First-principles data

formula  symmetry  system  theory  remark  result
C6H6F8O6  C2/c  at 4 GPa  r²SCAN+D3(BJ)  doubtful  orientationally averaged effective hole mass (harmonic average) 1.826 m₀
marcasite FeS2  Pnnm  +2.4% uniaxial strain along [010]  TPSS  -  orientationally averaged effective hole mass (harmonic average) 0.940 m₀; strain energy per atom 8.825 meV per atom; applied uniaxial stress (σ > 0 for tension) 8.536 GPa
WMoAs2Br2  P3m1  -2% biaxial strain in the (0001) plane  r²SCAN+rVV10  -  orientationally averaged effective hole mass (harmonic average) 1.599 m₀; strain energy per atom 10.92 meV per atom; direction-averaged in-plane stress σ_ip (positive for tension) -4.311 GPa
Si2H12B2N2  P21/c  -  r²SCAN  -  orientationally averaged effective hole mass (harmonic average) 2.559 m₀